{"formula": "Al4NPBi2", "sg": "Pm, no. 6", "xc": "HSE06", "remark": "doubtful: it includes the strain energy of another functional's geometry", "formation energy from the elements [eV atom⁻¹]": -0.25}
{"formula": "W3TiC2Si2", "sg": "P3m1, no. 156", "xc": "MS0", "formation energy from the elements [eV atom⁻¹]": -0.03}